When one Ar atom in hydrogenated amorphous silicon carbide (SiC:H) with 42% H (modelled as Si40C44H60) is calculated with PBE0-D3(BJ) on r²SCAN+rVV10 geometries (remark: not checked against measurements; the glass is a bond-switching model; in some cells the top is approximate, as no saddle converged), the gas permeation barrier, taken as the maximum insertion energy along the easiest path through the glass with respect to the free gas (median of 5 supercells) is 2.12 eV and the median diffusion barrier over 5 cells (highest point on the lowest-barrier path through the glass, relative to the lowest-energy site) is 1.87 eV.
When the 14 O atoms (those within 4 Å of the defect) at an O vacancy holding one H (charge -1; as H on metal; the missing O was bonded to 3 In and 1 Ga; nearest metals Ga at 2.3 Å, In at 2.3 Å, In at 2.4 Å, In at 2.5 Å and Zn at 3.1 Å) in amorphous InGaZnO_x (In/Ga/Zn molar ratio 1/2/1) is calculated with DFT (r2SCAN) (remark: not checked against measurements; a learned potential made the glass; it may ionize in a larger cell; metals trap two of the electrons, and in HSE06 such forms are almost never as stable as charge +1; includes a lasting rearrangement of the glass; without the cell's charged background, about 0.2 eV higher per unit of positive charge), the site-averaged initial-state O 1s CLBE shift relative to the same sites without the defect is -0.14 eV.
We ran DFT (PBEsol) on O (interstitial) at the (110) RuAl // (0001) Ti coincidence interface (one solute per 1.26 nm² of interface, lattice-matched at 10:18 surface cells with a 5.3° twist, mismatch strain of -2.2% and -4.2% taken up by Ti) (remark: the same calculation in r2SCAN missed its lab check; an idealized interface, with no sites tried inside the Ti; a lower, rearranged form isn't counted; the conductor would break within itself first) and found that its change in ideal work of separation per segregant atom, Rice-Wang thermodynamic model, segregant on the Ti fracture surface (negative if embrittling) is -1.52 eV.
We ran r²SCAN + Landauer transport on Ti substituting for Si at the (101) twin boundary in C54 TiSi2 (2.49 solute atoms per nm², with a the shortest axis and c the longest) (remark: this method missed its lab check on pure metals' clean boundaries; may not be converged) and found that its solute contribution to the specific grain boundary resistance is 1.34 fΩ m², its resistance–area product (RA) is 2.32 fΩ m², its mean electron reflectance is 59.9 % and its area-normalized Landauer conductance is 0.2582 ×10¹⁵ S/m².
When the gas-phase dissociative electron attachment e⁻ + SnH(OMe) → SnH⁻ + OCH3 is calculated with PBE0-D3(BJ)//ωB97X-D3(BJ) (remark: not checked against measurements), the minimum energy thermochemically required for the reaction at 0 K is 1.89 eV.
When a surface Ru atom (bonded to 9 Ru, and to C of the adsorbate; level with the adsorbate-free surface's top heavy atom; one of 3 alike) beside intact adsorbed CH3 on bare Ru(0001) slab (θ = 0.99 nm⁻²) is calculated with r²SCAN+rVV10, the shortest Ru–Ru bond is 2.59 angstrom, the Ru-Ru bond length (max) is 2.73 angstrom and the distance from surface Ru to the bonded C atom of the adsorbate is 2.28 angstrom.
When polar orthorhombic (Pca21) ZrO2 with Sc on 18.8% of the cation sites and compensating vacancies on 4.69% of the O sites (stress-free, one Zr26Sc6O61 SQS, monodomain, 1 = long axis, 3 = polarization direction with fluorite as the nonpolar reference) is calculated with DFT (PBEsol) (remark: not checked against measurements; a more distorted form of the stress-free polar phase is lower), the piezoelectric charge coefficient (d31) is 9.0 pm/V, the piezoelectric charge coefficient (d32) is -5.7 pm/V, the piezoelectric charge coefficient (d15) is 6.1 pm/V and the piezoelectric charge coefficient (d24) is 33.5 pm/V.
We ran r²SCAN+rVV10//rev-vdW-DF2 on SiF4 adsorbed on Si-terminated ZrSi2(021) (axes c < a < b) (remark: the same calculation in rev-vdW-DF2 missed its lab check on binding energies) and found that its G_ads (harmonic), 10 Pa, 200 °C is 0.82 eV, its G_ads (harmonic), 10 Pa, 300 °C is 1.03 eV and its G_ads (harmonic), 10 Pa, 400 °C is 1.24 eV.
We ran LAK + Boltzmann transport with a constant mean free path on BaSb2 in P2_1/m, #11 (r2SCAN-relaxed structure, b < a < c) (remark: the same calculation in r2SCAN missed its lab check; without dispersion, so weakly bound layers or chains may lie too far apart; its Fermi surface is small, so slight doping could change this greatly) and found that its apparent carrier density 1/(e·abs(⟨R_H⟩)) at 295 K is 0.0126 ×10²² cm⁻³ and its Hall mobility per nm of mean free path at 295 K is 9.04 cm²/Vs.
We ran DFT (r2SCAN) on the recoil ejection of SiH2 from the surface of (2×1)-reconstructed Si(100) surface with one H per dimer atom, to which 1.7 HCl per nm² are then added (SiH2 recoiling as a unit along the outward normal, bound to the surface by 2 Si–Si bonds, its Si initially 1.82 Å below the uppermost atom, 1.18 nm² supercell at 0 K) and found that its mean length of its Si-Si bonds to the surface (before the kick) is 2.35 Å, its mean Si-H bond length within the group (before the kick) is 1.48 Å and its total QTAIM charge of the group prior to recoil is 0.02 e.
We ran r²SCAN+rVV10 on the reaction Sc(CO)* + 3 F* → Sc vacancy + ScF3(CO)(g) at a top Sc atom (originally bonded to 5 F) on ScF3(100) slab at its fivefold-coordinated site (lateral cell area of 1.62 nm²) (remark: not checked against measurements; the vacancy's form may be peculiar to r2SCAN+rVV10) and found that its E_des of the etch product is 5.48 eV.
We ran optB88-vdW//r²SCAN+rVV10 on an inhibitor layer of ethanol (bound by EtOH + OH* → C2H5O* + H2O) on amorphous TiO2 with 4.1 OH/nm² (lateral cell area: 1.46 nm²) (remark: r2SCAN+rVV10 missed its lab check on layers' densities and losses; one patch of a glass that a learned potential made; sensitive to the site) and found that its incremental reaction energy per molecule from 0 to 0.7 molecules per nm² is -0.50 eV, its incremental reaction energy per molecule from 0.7 to 1.4 molecules per nm² is -0.42 eV, its incremental reaction energy per molecule from 1.4 to 2 molecules per nm² is -0.28 eV, its incremental reaction energy per molecule from 2 to 2.7 molecules per nm² is -0.10 eV, its incremental reaction energy per molecule from 2.7 to 3.4 molecules per nm² is -0.10 eV and its incremental reaction energy per molecule from 3.4 to 4.1 molecules per nm² is -0.01 eV.
We ran LAK on r²SCAN geometries on an O atom (bonded to 4 In; to 3 In and 1 Zn without the defect; 2.59 Å from the defect) at an O vacancy holding two H (charge 0; as two H on metals; the missing O was bonded to 3 In and 1 Zn; nearest metals In at 2.0 Å, In at 2.5 Å, Zn at 2.5 Å, In at 2.7 Å and In at 2.8 Å) in amorphous InGaZnO_x (In/Ga/Zn molar ratio 5/1/3) (remark: such values missed their lab check; a learned potential made the glass; includes a lasting rearrangement of the glass) and found that its ¹⁷O quadrupolar coupling constant C_Q is 3.63 MHz.
We ran PBE0-D3(BJ)//ωB97X-D3(BJ) on the gas-phase ion-pair formation e⁻ + InMe2(iBu) → InMe2⁻ + iBu⁺ (rearranged) + e⁻ (remark: not checked against measurements) and found that its minimum energy thermochemically required for the reaction at 0 K is 7.74 eV.
We ran CCSD(T)//PBE0-D3(BJ) on the gas-phase reaction SiMe3(SMe) → SiMe3 + SMe (remark: not checked against measurements) and found that its bond dissociation enthalpy, ΔH_298 is 372.7 kJ mol⁻¹.
We ran LAK on r²SCAN geometries on Si3Ge (P-4m2) with B on 2.08% of the Ge sites (2.5×10²⁰ cm⁻³) (ordered alloy, periodic array of neutral dopants, at the undoped r2SCAN lattice, no spin-orbit coupling) (remark: not checked against measurements) and found that its Fermi level depth below the valence band maximum (undoped host, rigid-band approximation, same hole concentration) is 0.143 eV and its Fermi-level density of states N(E_F) for the same number of holes in rigid host bands is 2.9e+21 per eV per cm³.
When wurtzite-type GaN with gadolinium substituted on 16.7% of the cation sites ((0001) thin film under +1% biaxial strain, one quasirandom Ga40Gd8N48 supercell, monodomain state) is calculated with DFT (r2SCAN) (remark: the same calculation in r2SCAN+rVV10 missed its lab check), the effective piezoelectric coefficient d33,f of a clamped film along the film normal is 4.90 pm/V.
When gaseous Ir(CO)(N2)⁺ (triplet, cation of: carbonyl(dinitrogen)iridium) is calculated with PBE0-D3(BJ)//ωB97X-D3(BJ) (remark: the singlet is spin-contaminated, so the true gap is probably about twice this), the electronic energy difference (singlet minus triplet) is 0.23 eV.
When an O atom (bonded to 1 In, 2 Ga and 1 Zn at 1.91 to 2.42 Å) in InGaZnO4 (amorphous, quench rate = 270 K/ps) (quenched sample no. 7, free of defects) is calculated with LAK on r²SCAN geometries (remark: such values missed their lab check; a learned potential made the glass), the ¹⁷O quadrupolar coupling constant C_Q is -2.50 MHz.
When a Ga atom (bonded to 4 O at 1.79 to 1.85 Å; 3.1 Å from the defect's centre; 2.1 Å into the amorphous InGa3Zn2O8 from the interface) at C on O's site with added H (charge +3; 0.7 Å into the amorphous InGa3Zn2O8 from the interface) in a stack of amorphous HfO2 film on amorphous InGa3Zn2O8 is calculated with PBEsol ΔSCF on HSE06 geometries (remark: atoms' shifts narrowly missed their lab check; one small model of the interface; includes a wider rearrangement of the stack; atoms move off their sites; a lower structure may be missing), the ΔBE (Ga 2p, same atom, with defect minus without) is 0.69 eV, the Ga 2p chemical shift due to initial-state effects, relative to the same atom in the defect-free system is 0.71 eV and the final-state relaxation contribution to the Ga 2p BE shift vs. the same atom with no defect is -0.02 eV.
When BCl3 adsorbed on bare GaN(10-10) (coverage 1.01 per nm², intact) is calculated with HSE06-D3//r²SCAN+rVV10 (remark: not checked against measurements; at best metastable, as a reacted form is lower in r2SCAN+rVV10), the E_slab+ads − E_slab − E_ads,free is -0.73 eV.
When Hf2Si in the amorphous state (melt-and-quench method) is calculated with r²SCAN on PBEsol geometries (remark: not fully relaxed; a learned potential made the glass), the estimated proportion of the projected density of states (PDOS) at E_F due to Hf is 95 % and the estimated proportion of the projected density of states (PDOS) at E_F due to Si is 5 %.
We ran CCSD(T)//ωB97X-D3(BJ) on electron-impact cracking of ZrBr2 gas to ZrBr⁺ + Br + 2e⁻ (remark: not checked against measurements) and found that its minimum energy thermochemically required for the reaction at 0 K is 11.23 eV.
We ran B3LYP-D4/C-PCM on the first transition state in the aqueous cleavage of the Si-C bond of Si(OH)3-CH3 (a cluster model of a low-k organosilicate) by water (helped by ethylenediamine) (3 further explicit waters, etchant at 1 mol/L, associative path; at this point: Si-O forms and H transfer) and found that its d(Si–C) for the bond to the leaving group is 1.874 angstrom, its imaginary frequency (absolute value) is 599 cm-1, its Si···O distance for the bond being formed is 2.071 angstrom and its angle θ between the incipient bond and the bond to the leaving group (LG) is 87 degrees.